Computed values

Compound  System  Method  Remark  Result
[Ga(C2H7NO)(OH)(H2O)3]²⁺ in aqueous solution  octahedral, singlet, ligand bound by 1 alcohol OH and 1 amine N, protonated at coordinated alcohol O; ligand, in any protonation state: ethanolamine  B3LYP-D4/C-PCM with no outer waters  -  d(Ga–N_amine) 2.043 angstrom; bond length from Ga to the ligand's alcohol OH 2.090 Å; Ga–OH distance 1.851 angstrom; d_min(Ga–OH2) 2.063 angstrom; largest Ga–Ow bond distance 2.074 angstrom
gaseous AlBr3(NCMe)  name: (acetonitrile)tribromoaluminium  r2SCAN-D4//ωB97X-D3(BJ)  not checked against measurements  vertical ionization potential 9.02 eV; adiabatic ionization energy 8.90 eV; EA_v 0.21 eV; electron affinity E(optimized neutral) − E(optimized anion) 1.48 eV; anion vertical detachment energy 3.05 eV
gaseous AsI2  name: arsenic diiodide  binary-encounter-Bethe (BEB) theory on Hartree-Fock orbitals with an ωB97M-V threshold  not checked against measurements  kiz (Maxwellian, Te = 2 eV) 8.8e-16 m³/s; kiz (Maxwellian, Te = 3 eV) 5.9e-15 m³/s; kiz (Maxwellian, Te = 5 eV) 3.2e-14 m³/s; kiz (Maxwellian, Te = 10 eV) 1.3e-13 m³/s
gaseous SiMe2(NEt2)  name: (diethylamido)dimethylsilicon  ωB97X-D3(BJ)  -  zero point energy (ZPE) 5.841 eV